1. HfN (Fm-3m), C trapped at a vacancy of Hf: RPBE on rescaled r2SCAN geometries (remark: not checked against measurements) base-10 logarithm of the number of vacancies per host atom needed to bind half of the carbon atoms at 100 °C -8.3, base-10 logarithm of the number of vacancies per host atom needed to bind half of the carbon atoms at 400 °C -4.4, base-10 logarithm of the number of vacancies per host atom needed to bind half of the carbon atoms at 800 °C -2.6
2. ZrSi2 (zirconium disilicide) (No. 63), bound C–vacancy pair, with the vacancy on the Si site,, lowest-energy Si site: RPBE on rescaled r2SCAN geometries (remark: not checked against measurements) base-10 logarithm of the number of vacancies per host atom needed to bind half of the carbon atoms at 100 °C -21.1, base-10 logarithm of the number of vacancies per host atom needed to bind half of the carbon atoms at 400 °C -12.2, base-10 logarithm of the number of vacancies per host atom needed to bind half of the carbon atoms at 800 °C -8.0
3. TaSi2 (tantalum disilicide) (No. 180), bound C–vacancy pair, with the vacancy on the Ta site,: RPBE on rescaled r2SCAN geometries (remark: not checked against measurements) base-10 logarithm of the number of vacancies per host atom needed to bind half of the carbon atoms at 100 °C -13.7, base-10 logarithm of the number of vacancies per host atom needed to bind half of the carbon atoms at 400 °C -8.0, base-10 logarithm of the number of vacancies per host atom needed to bind half of the carbon atoms at 800 °C -5.4
4. WSi2 (I4/mmm), C trapped at a vacancy of W: r2SCAN (remark: not checked against measurements) base-10 logarithm of the number of vacancies per host atom needed to bind half of the carbon atoms at 100 °C -26.5, base-10 logarithm of the number of vacancies per host atom needed to bind half of the carbon atoms at 400 °C -14.6, base-10 logarithm of the number of vacancies per host atom needed to bind half of the carbon atoms at 800 °C -9.1
5. TiSi2 (titanium disilicide) (No. 63), bound C–vacancy pair, with the vacancy on the Si site,, lowest-energy Si site: r2SCAN+rVV10 on rescaled r2SCAN geometries (remark: not checked against measurements) base-10 logarithm of the number of vacancies per host atom needed to bind half of the carbon atoms at 100 °C -18.3, base-10 logarithm of the number of vacancies per host atom needed to bind half of the carbon atoms at 400 °C -10.6, base-10 logarithm of the number of vacancies per host atom needed to bind half of the carbon atoms at 800 °C -7.0